| Crystal | Space group | Method | Remark | Result |
|---|---|---|---|---|
| ZnAlCl4 | P-1 | rVV10 | - | electron effective mass 0.70 m0 |
| Fe2CoSn | F-43m | revTPSS | - | cell volume per atom 12.8 Å3/atom |
| BaAl | I4/mmm | DFT (PBEsol) | - | electronic density of states near the Fermi level (within about 0.2 eV) 0.825 states/eV per atom |
| InGeS | R-3m | DFT (LDA) | without LO-TO splitting | highest optical phonon frequency at Γ 291 cm^-1 |